DFT results

At the dielectric-dependent PBE0 level, an a-AlTmO₃/GaN stack (remark: a learned potential made the glass; 4f levels left out) shows a calculated insulator band gap of 6.46 eV.
According to dielectric-dependent PBE0, amorphous BaTiO3 on GaN (remark: a learned potential made the glass) has a calculated insulator band gap of 5.89 eV.
At the dielectric-dependent PBE0 level, an a-Al₂Ca₂O₅/GaN stack (remark: a learned potential made the glass) shows a calculated insulator band gap of 6.35 eV.
At the dielectric-dependent PBE0 level, an a-Al₂Mg₂O₅/GaN stack (remark: a learned potential made the glass) shows a calculated insulator band gap of 6.59 eV.